{"compound": "dissociation of adsorbed SiIN(CH3)2 into SiN(CH3)2* and I* on Si-terminated TaSi2(10-12)", "method": "harmonic transition-state theory on r2SCAN+rVV10//rev-vdW-DF2", "remark": "the same calculation in rev-vdW-DF2 missed its lab check on barriers; the surface itself rearranges", "base-10 logarithm of the per-site reverse rate constant in s⁻¹ at 300 °C and unit coverages": 3.6}
{"compound": "W (110), bare", "system": "reaction [C5H7O2]* + Mo(NtBu)2(NMe2)2 → NMe2* + [C5H7O2]Mo(NtBu)2(NMe2)* (Mo(NtBu)2(NMe2)2 = bis(tert-butylimido)bis(dimethylamido)molybdenum) at a full inhibitor layer of acetylacetone (enol) (bound by Hacac → C5H7O2* + ½ H2; 2.7 per nm²), surface cell area 1.48 nm²", "method": "r2SCAN+rVV10", "remark": "not checked against measurements", "reaction energy with the products still adsorbed, referenced to the separated reactants [eV]": 1.81}
{"compound": "surface reaction Al(C2H5)2F_ads → Al(C2H5)F_ads + C2H5_ads on Al3Ta(110), Al termination", "method": "harmonic transition-state theory on optB88-vdW//rev-vdW-DF2", "remark": "the same calculation in rev-vdW-DF2 missed its lab check on barriers", "200 °C forward rate constant, log10(k/s⁻¹)": 11.6, "300 °C forward rate constant, log10(k/s⁻¹)": 12.1, "400 °C forward rate constant, log10(k/s⁻¹)": 12.4, "base-10 logarithm of the per-site reverse rate constant in s⁻¹ at 300 °C and unit coverages": 13.1, "log10 of the reactive uptake coefficient per gas-surface collision at T = 300 °C": 0.0}
{"compound": "amorphous mixed oxide of indium, gallium and zinc in the atomic proportions 1:4:1", "system": "O atom (bonded to 3 Ga and 1 Zn; 3.11 Å from the defect) at an O vacancy holding one H (charge -1; as H on metal; the missing O was bonded to 1 In and 2 Ga; nearest metals Ga at 1.7 Å, In at 1.8 Å, Ga at 2.3 Å, Ga at 3.2 Å and Ga at 3.3 Å)", "method": "r²SCAN", "remark": "such values missed their lab check; a learned potential made the glass; metals trap two of the electrons, and in HSE06 such forms are almost never as stable as charge +1", "¹⁷O quadrupolar coupling constant C_Q [MHz]": 2.47, "ηQ": 0.86}
{"compound": "formation of Ti(SiCl2I)I3 from TiI4 and SiCl2 via gas-phase insertion", "method": "r2SCAN-D4 on a saddle from the learned potential OrbMol-v2", "remark": "not checked against measurements; DFT didn't confirm this saddle", "saddle-point electronic energy relative to the reactant asymptote on the singlet PES (step 1 of 2) [kJ/mol]": -29.5, "saddle-point electronic energy relative to the reactant asymptote on the singlet PES (step 2 of 2) [kJ/mol]": -84.8}
{"compound": "Al13Os4", "space_group": "No. 12", "system": "relaxed using the r2SCAN functional, b the shortest axis and a the longest", "method": "PBEsol + Boltzmann transport with a constant relaxation time", "remark": "the same calculation in r2SCAN missed its lab check on Hall coefficients for a constant mean free path; so anisotropic that a polycrystal's value can lie far from the mean", "direction-averaged ordinary low-field Hall coefficient RH at 295 K (negative for electrons) [×10⁻¹⁰ m³/C]": 8.45}
{"compound": "antiparallel bilayer of boron phosphide on MoS2 with its upper layer shifted 5/6 of the cell's long diagonal from AbA Ac stacking", "system": "sites lettered from the bottom, anions in capitals, strained to a common lattice, AbA Ba is at 1/3", "method": "r2SCAN+rVV10", "remark": "not checked against measurements", "energy relative to AbA Ba stacking [meV per unit cell]": 5.57, "d_int (distance between the layers' facing atomic planes) [Å]": 3.578, "potential step (top vacuum minus bottom vacuum) [mV]": 167.4}
{"compound": "Cu (111), bare", "system": "reaction [C6H6N]* + Ru(EtCp)2 → EtCp* + [C6H6N]Ru(EtCp) (Ru(EtCp)2 = bis(ethylcyclopentadienyl)ruthenium) at a full inhibitor layer of aniline (bound by aniline → C6H6N* + ½ H2; 5.4 per nm²), 10 Pa gas pressure, 1.48 nm² cell", "method": "transition-state theory on optB88-vdW//r2SCAN+rVV10", "remark": "not checked against measurements; a surface atom is drawn up, over an unknown barrier; from a constrained structure, not a true saddle; with estimated vibrations", "activation energy for reaction out of the adsorbed state from the Arrhenius equation at 250 °C [eV]": 2.68, "common logarithm of the forward reaction rate coefficient (per second, from the adsorbed state) at 250 °C": -11.9, "log10 of the reactive sticking coefficient at 250 °C": -25.2}
{"compound": "gaseous tetrakis(diethylamido)zirconium (Zr(NEt2)4)", "system": "Zr atom (bonded to 4 N), isolated molecule", "method": "r2SCAN ΔSCF on r2SCAN+rVV10 geometries", "remark": "its lab check passed, but lacked some of these elements; its calibration, in a metal, may not carry over; less sure for a transition metal in a compound", "Zr 3d5/2 XPS binding energy on the vacuum scale with single-line experimental calibration [eV]": 185.09}
{"compound": "O-covered Mo(110) (0.50 ML, threefold sites, 2×1)", "system": "F atom (bonded to 2 Mo of the surface; one of 2 alike) of reacted SF6 (split into F3S (on O) and 3 × F (on Mo)), surface coverage 0.89 nm⁻²", "method": "r2SCAN on r2SCAN+rVV10 geometries", "remark": "other products may be lower", "ground-state partial charge on F from Bader analysis [e]": -0.69, "Bader atomic charge q(F) in the core-hole final state, hole charge counted [e]": -0.04, "screening electrons gained by the adsorbate with the core hole (Bader count, which overstates charge transfer)": 0.39, "peak-to-peak variation of the initial-state fluorine 1s shift among like atoms [eV]": 0.19}
{"compound": "amorphous SiO2/amorphous InGaZnO4 heterostructure", "system": "O atom (bonded to 3 Si at 1.76 to 1.81 Å; 4.7 Å from the defect's centre; 5.7 Å into the amorphous SiO2 from the interface) at an O vacancy (charge +2; 3.0 Å into the amorphous SiO2 from the interface) in a stack", "method": "PBEsol ΔSCF on HSE06 geometries", "remark": "atoms' shifts narrowly missed their lab check; one small model of the interface; includes a wider rearrangement of the stack; atoms move off their sites; not converged with the cell's size", "O 1s core-level shift relative to the same atom in the defect-free structure [eV]": 2.87, "initial-state contribution to the O 1s core-level shift relative to the same atom without the defect [eV]": 3.20}
{"compound": "4H-SiC", "space_group": "P63mc", "system": "Be on C's site, 4H polytype, quasi-cubic (k) C site, charge +4, Be relaxed off the site, like an interstitial beside a vacancy, no free-carrier scattering, 1e20 defects/cm³, 300 K, relaxation-time approximation", "method": "HSE06 (partly with r2SCAN force constants) + T-matrix and Boltzmann transport", "remark": "the same calculation in r2SCAN missed its lab check on dopants that give free carriers; the defect's scattering is probably a little low; from a small supercell, whose images affect the defect strongly", "ν at 50% cumulative κL [THz]": 2.6, "phonon mean free path at 50% cumulative thermal conductivity [nm]": 2100}